Calculated properties

According to GGA-PBEsol, S diffusion along the coincidence interface of Rh(111) with TiN(001) (matched at 16:11 surface cells, rotated by 4.3°, TiN strained by 2.4% and -0.8%) (remark: the same calculation in r2SCAN missed its lab check; an idealized interface) has a migration barrier of the pair of substitutional S and a vacancy on Rh sites (along [-101]) of 1.42 eV, a migration barrier of the pair of substitutional S and a vacancy on Rh sites (along [1-21]) of 1.42 eV, a migration barrier of the S interstitial or interstitialcy (along [-101]) of 1.54 eV and a migration barrier of the S interstitial or interstitialcy (along [1-21]) of 1.54 eV.